Calculations on the gas-phase reaction Hf(CH3)2Cp2 + Si(NH2)4 → Hf(NHSi(NH2)3)(CH3)2Cp + CpH (second reactant: a molecular model of an amino group; surface modeled: silicon nitride) with transition-state theory with Eckart tunneling on PW6B95-D3(BJ)//ωB97X-D3(BJ) (remark: not checked against measurements; another of the model's groups binds in the highest saddle, which may lie too low) yield a base-10 logarithm of the limiting high-pressure rate constant k_∞ in cm³ molecule⁻¹ s⁻¹ at 100 °C of -28.6, a base-10 logarithm of the limiting high-pressure rate constant k_∞ in cm³ molecule⁻¹ s⁻¹ at 200 °C of -26.1, a base-10 logarithm of the limiting high-pressure rate constant k_∞ in cm³ molecule⁻¹ s⁻¹ at 300 °C of -24.4 and a base-10 logarithm of the limiting high-pressure rate constant k_∞ in cm³ molecule⁻¹ s⁻¹ at 400 °C of -23.2.